First-principles data

With rev-vdW-DF2, we obtain for the band of the Ge-Cl stretch of Cl bonded to Ge (one mode per cell) at the reacting site before the step SiCl2(g) + Cl* → SiCl3* (at a surface Ge atom next to Si) on Cl-covered Si(001)-2×1 (2.4 nm² cell) a mean length of the stretching bonds of 2.183 Å.

With rev-vdW-DF2, we obtain for the band of the Si-O stretch of O bonded to Hf and Si (mixed with the Hf-O stretch of O bonded to Hf and Si; one mode per cell) at the reacting site before the step O-HfCl3* + N2H4 → O-HfCl2(NHNH2)* + HCl (earlier: HfCl4 binds at O-H and loses Cl as HCl) on α-cristobalite SiO2(101) with a single-silanol density of 4.9 nm⁻² (cell area 1.6 nm²) a mean length of the stretching bonds of 1.631 Å.

With PBEsol, we obtain for the band of the antisymmetric N-H stretch of hydrogen-bonded NH2 bonded to Si (one mode per cell) at the reacting site after the step N-H* + Hf(MeCp)2Me(OMe) → N-Hf(MeCp)2(OMe)* + CH4 on β-Si3N4(0001) functionalized with NH2 at 6.0/nm² and NH at 6.0/nm² (cell area 1.5 nm²) (remark: the product may have lower forms) a mean length of the stretching bonds of 1.023 Å.